DFT results

According to HSE06, a two-dimensional crystal of SnPtS2Se2 (space group Pm) (number of layers: 1) has a calculated band gap of 1.68 eV.

At the PBEsol level, a neutral scandium vacancy (V_Sc) in YScInN3 (space group I4mm) (30-atom simulation cell) (remark: doubtful: the moment doesn't fit the electron count, so bands are partly filled on this k-mesh) shows a net spin moment of the cell of 1.855 μB and a largest spin moment on one atom of 0.182 μB.

According to HSE06, Ti substituting for Sb in a sheet of Bi4Sb2Te9 (1 in 4) (remark: doubtful) has an ionization energy of 5.30 eV.

At the PBE level, a neutral aluminum vacancy (V_Al) in cubic Cs3AlF6 (relative to the pure elements, supercell of 40 atoms) (remark: doubtful: it includes the strain energy of another functional's geometry) shows a defect formation energy of 15.67 eV.

According to PBE0@PBE, the (010) surface of SnGeO4 (space group P21/c) (slab thickness = 9.4 Å) has a calculated smallest direct gap of 3.777 eV.

At the PBEsol level, VSnH (space group P-6m2) shows a lattice constant a of 3.241 Å, a lattice constant c of 4.070 Å, a density of 7.655 g/cm³, a mean distance to the nearest neighbour of 2.169 Å and a shortest distance between two atoms of 1.871 Å.

According to AM05, gallium incorporated on the germanium sublattice (Ga_Ge) in A15 Nb3Ge (space group Pm-3n) (Ga doping level: 25%) has a density of states within about 0.4 eV of the Fermi level of 1.161 states/eV per atom.

According to PBEsol, phosphorus incorporated on the oxygen sublattice (P_O) (3-fold site) in LaSc2RuO6 (space group R3) (1/24 substitution) has a net spin moment of the cell of 4.906 μB and a largest spin moment on one atom of 0.686 μB.

At the LDA level, Co (space group Fm-3m) shows a bulk modulus of 269 GPa. In experiments on Co (Fm-3m), the bulk modulus is 187 GPa (fcc).

At the PBE level, CdHgZnTe3 (space group Imm2) shows a calculated gap between filled and empty levels of 0.122 eV.

According to PBEsol, VMnB2 (space group Amm2) has an energy of formation of -0.69 eV/atom.

At the PBE level, the (100) surface of In2Ga3As5 (space group I-4m2) (8.2 Å film) (remark: doubtful: it includes the strain energy of another functional's geometry) shows a surface energy of 0.52 J/m2.

According to revPBE, the (110) surface of Cd2SSe (space group P4/mmm) (slab thickness = 11.0 Å) has an electron affinity of 4.83 eV.

At the PBEsol level, phosphorus incorporated on the germanium sublattice (P_Ge) in GeSi4C (space group P3m1) (1/4 substitution) shows a density of states within about 0.4 eV of the Fermi level of 0.170 states/eV per atom.

At the PBE level, the (11-20) surface of Ge3C (space group P63mc) (slab thickness = 9.1 Å) shows an ionization energy of 4.34 eV.

According to MACE-MPA-0 (machine-learned potential), the (0001) surface of ilmenite-type LiTaO3 (space group R-3) (14.5 Å film) has a surface energy of 0.29 J/m2.

At the SevenNet-0 (machine-learned potential) level, ScInO3 (space group R3c) shows a volume of 12.6 Å³/atom.

According to LDA, Ga3AsSb2 (space group P3m1) (remark: doubtful: it includes the strain energy of another functional's geometry) has an energy of formation of -0.17 eV/atom.

According to PBEsol, a neutral Hg vacancy in ZnHgSTe (space group P3m1) (36-atom cell, from the pure elements) (remark: doubtful: it includes the strain energy of another functional's geometry) has a defect formation energy of 2.14 eV.

According to r2SCAN, Hf2ZrTi2N5 (space group Imm2) has an energy of formation of -1.96 eV/atom.

At the SevenNet-0+D3(BJ) (machine-learned potential) level, a neutral indium-on-phosphorus antisite (In_P) (next to 2 Al, 1 Ga and 1 In) in InGaAlP3 (space group Cm) (biaxially strained by +1.6% in the (100) plane (ordered-cell indices), supercell of 36 atoms, chemical potentials of the pure elements) shows a defect formation energy of 2.20 eV.

At the PBEsol level, a neutral nitrogen vacancy (V_N) in rocksalt TiN (32-atom simulation cell) shows a mean outward shift of the defect site's first shell of neighbours of 0.085 Å and a largest shift of a host atom of 0.085 Å.

According to HSE06, the (110) surface of Sn2SiGe (space group Imm2) (d_slab = 12.4 Å, hydrogen termination) has an ionization energy of 4.97 eV.

At the PBEsol level, Sn5GeN8 (space group Pm) (remark: doubtful: the cell and its end members may not have kept one structure) shows an energy of mixing from Sn3N4 and Ge3N4 in the P63/m structure of 28.95 meV/atom.